We ran r2SCAN ΔSCF on r2SCAN+rVV10 geometries on a C atom (bonded to 3 H and Si; one of 6 alike) of intact adsorbed SiMe3(NHSiMe3) on a-HfO$_2$ (6.7 F/nm²) (adsorption density 0.84 nm⁻²) (remark: not checked against measurements; one small patch, and a learned potential made the glass; the surface is metastable, as it has a lower form) and found that its core-level C 1s binding-energy shift (relative to C bonded to 3 H and Si in gaseous SiMe3(NHSiMe3)) is 0.23 eV, its initial-state part of the C 1s shift (relative to C bonded to 3 H and Si in gaseous SiMe3(NHSiMe3)) is 1.04 eV and its final-state (screening) part of the C 1s shift (relative to C bonded to 3 H and Si in gaseous SiMe3(NHSiMe3)) is -0.81 eV.
We ran DFT-r2SCAN on an O atom (bonded to 1 In and 3 Zn; 3.81 Å from the defect) at interstitial H (charge +1; as a hydroxyl; nearest metals Zn at 2.3 Å, Zn at 2.4 Å, Zn at 2.5 Å, In at 2.6 Å and Zn at 2.7 Å) in amorphous ternary oxide containing indium and zinc in a mole ratio of 1 to 2 (remark: not checked against measurements; a learned potential made the glass; includes a lasting rearrangement of the glass; without the cell's charged background, about 0.2 eV higher per unit of positive charge; with the core hole its sign may differ) and found that its O 1s binding energy shift in the initial-state approximation, relative to the O mean in the pristine film is -0.04 eV and its O 1s binding energy shift without final-state effects, relative to the same atom in the absence of the defect is 0.04 eV.
We ran LAK on r2SCAN geometries on an O atom (bonded to 1 In and 2 Zn; 2.04 Å from the defect) at an O vacancy (charge +2; the missing O was bonded to 1 In and 3 Zn; nearest metals Zn at 2.0 Å, Zn at 2.5 Å, In at 2.5 Å, Zn at 2.9 Å and Zn at 3.2 Å) in amorphous InGaZnO4 of low density (4.75 g/cm³) (remark: such values missed their lab check; a learned potential made the glass) and found that its ¹⁷O quadrupole coupling C_Q (eQV_zz/h) is 4.45 MHz.
When the band of the antisymmetric Hf-N stretch of N bonded to two C and Hf (mixed with the rock of CH3 bonded to N; one mode per cell) at the reacting site after the step N-H* + Hf(NMe2)4 → N-Hf(NMe2)3* + HNMe2 on (0001) face of beta-Si$_3$N$_4$ carrying 6.0 NH$_2$ sites and 6.0 NH sites per nm² (in-plane cell area of 1.5 nm²) is calculated with DFT-PBEsol (remark: such values missed their lab check in r2SCAN+rVV10; the product may have lower forms; less sure, as it couples to atoms that were held), the harmonic wavenumber is 504 cm⁻¹.